First-principles data

compound; space group; theory; mass density [g/cm³]; energy above the convex hull of competing phases [meV per atom]; atomisation energy per atom [eV/atom]
lead palladium bromide Pb2PdBr6; P2_1/c, No. 14; r2SCAN+rVV10; 6.35; 1; 3.01